First-principles data

Task: estimate the r²SCAN+U+rVV10 result for trigonal CsCrGe$_2$Cl$_8$ [P$\bar{3}$].
Answer: site moments (Cr) 2.72 μB

Task: estimate the DFT (r2SCAN) result for ScFe22B6 [Fm-3m].
Answer: site moments (Sc) -0.38 μB and site moments (B) -0.22 μB

Q: What does r²SCAN+rVV10 give for Cs2Ce2ScS6 [C2/m]?
A: The site moments (Ce) is 0.56 μB.

Q: What does DFT (r2SCAN) give for CoSeS [P213]?
A: The site moments (Co) is 1.08 μB and the site moments (Se) is -0.04 μB.